First-principles data

crystal  space group  theory  shear modulus μ [GPa]  tensile modulus [GPa]
NbTaC2  R-3m  r2SCAN  224  546
CoFe5  P4/mmm  r2SCAN  82  215
Bi2SnMg  I-42d  r2SCAN+rVV10  13  36
Zn3RuHo2  R-3m  r2SCAN  51  131
Co7Fe  Fm-3m  r2SCAN  93  243
In2AgAsSe2  I-4m2  r2SCAN+rVV10  16  44
CsCu3TiSe4  P21/m  r2SCAN  12  31
SnPt7Ge2  I4/mmm  r2SCAN  58  160
GaNiY2Ge5  Amm2  r2SCAN  56  138
CuBr2  C2/m  r2SCAN+rVV10  11  28
TiMnCa4O8  P-1  r2SCAN+U  67  176
InRh3Y2  R-3m  r2SCAN  47  126
DyCsS2  P63/mmc  r2SCAN  27  69
Cu(NH3)2(C2N3)2  P21/c  r2SCAN+rVV10  8  20
CoCaC  P21/c  r2SCAN  45  119
SnZn2Se4  I-42m  r2SCAN+rVV10  23  58